Calculated properties

ZrSiO4 in I41/amd, Sb on Zr's site, in the growth that favours it most, with chemical potentials relative to the elements of -2.29 eV for Sb and -9.29 eV for Zr by r2SCAN with HSE06 band edges (remark: not checked against measurements) -> defect formation energy at the valence band maximum (q = +1) -1.28 eV, defect formation energy at the valence band maximum (q = -1) 5.11 eV, formation energy with the Fermi level at midgap 1.89 eV
ordered Sc0.125Al0.875N in Cm, Zn-on-Al substitution, ordered alloy structure, 2a position with 4 bonds to N averaging 1.91 Å in the host, growth conditions minimizing the defect formation energy, μ − μ(element) = 0 eV for Zn and -2.23 eV for Al by r2SCAN with HSE06 band edges (remark: the host itself is unstable; the chemical potentials are unsure; not checked against measurements) -> defect formation energy at the valence band maximum (q = +1) 2.49 eV, defect formation energy at the valence band maximum (q = -1) 3.61 eV, defect formation energy at the valence band maximum (q = -2) 9.52 eV, formation energy with the Fermi level at midgap 0.94 eV